Calculated properties

| Compound | Case | Functional | Remark | C_Q (e²qQ/h) of ¹⁷O [MHz] |
|---|---|---|---|---|
| amorphous InGaZnO4 of low density (5.53 g/cm³) | O atom (bonded to 1 In, 1 Ga and 2 Zn; to 1 Ga and 2 Zn without the defect; 3.66 Å from the defect) at an O vacancy holding one H (charge +1; as H on metal; the missing O was bonded to 1 In, 2 Ga and 1 Zn; nearest metals Ga at 1.7 Å, In at 2.5 Å, Ga at 2.6 Å, Zn at 2.7 Å and Ga at 3.4 Å) | HSE06 on r2SCAN geometries | such values missed their lab check; a learned potential made the glass | 5.37 |